Calculated properties

At the DFT (r2SCAN) level, tin lead silicide (Sn3Pb2Si3) (P3m1) (cell parameters taken from Sn3Ge2Si3) shows a density of states within about 0.2 eV of the Fermi level of 0.113 states/eV per atom.
According to DFT (r2SCAN), MnPd5 (P4/mmm) (remark: not the ground state) has a density of states within about 0.2 eV of the Fermi level of 0.975 states/eV per atom, a spin polarisation near the Fermi level of 40.04 % and a largest spin moment on one atom of 4.175 μB.
According to hybrid DFT (HSE06), η-AuSn4 (Ccce) (+1.6% uniaxial deformation along [001], cell otherwise fixed) has a density of states within about 0.2 eV of the Fermi level of 0.399 states/eV per atom, an energy relative to the unstrained cell of 1.771 meV/atom and a uniaxial stress, positive in tension of 1.425 GPa.
According to hybrid DFT (HSE06), CaPd2GeSi (I4mm) has a density of states within about 0.2 eV of the Fermi level of 0.436 states/eV per atom.
At the DFT (r2SCAN) level, zirconium titanium silver nitride (ZrTi2AgN) (P4/mmm) (under uniaxial strain of +2% in the [110] direction) shows a density of states within about 0.2 eV of the Fermi level of 0.792 states/eV per atom, an energy relative to the unstrained cell of 4.261 meV/atom and a uniaxial stress, positive in tension of 4.534 GPa.
At the LAK level, hafnium zirconium oxide (HfZr2O) (Cmmm) shows a density of states within about 0.2 eV of the Fermi level of 0.395 states/eV per atom and a mean Fermi velocity of 4.778 10⁵ m/s.
At the vdW-DF-cx level, TaRuAl intermetallic (P-62m) shows a density of states within about 0.2 eV of the Fermi level of 0.514 states/eV per atom.
According to DFT (PBEsol), lanthanum zinc silicide (LaZnSi) (P-6m2) ((0001) biaxial strain, ε = +3%) has a density of states within about 0.2 eV of the Fermi level of 0.830 states/eV per atom, a mean Fermi velocity of 2.917 10⁵ m/s, an energy relative to the unstrained cell of 21.58 meV/atom and a mean in-plane stress, positive in tension of 5.116 GPa.
According to TM, Ba2CuAu intermetallic (R3m) (remark: doubtful: the cell isn't fully relaxed) has a density of states within about 0.2 eV of the Fermi level of 0.716 states/eV per atom and a mean Fermi velocity of 3.398 10⁵ m/s.
At the DFT (r2SCAN) level, TiTaMo2 intermetallic (F-43m) shows a density of states within about 0.2 eV of the Fermi level of 1.079 states/eV per atom, a mean Fermi velocity of 5.326 10⁵ m/s, a Drude plasma energy (mean over directions) of 7.603 eV and a resistivity times mean free path, ρλ (mean over directions) of 5.155 10⁻¹⁶ Ω m².
According to vdW-DF3-opt1, LaAu2B2C (I4/mmm) has a density of states within about 0.2 eV of the Fermi level of 0.284 states/eV per atom.
At the DFT (PBEsol) level, Ti2Rh intermetallic (I4/mmm) shows a density of states within about 0.2 eV of the Fermi level of 0.480 states/eV per atom and a mean Fermi velocity of 4.055 10⁵ m/s.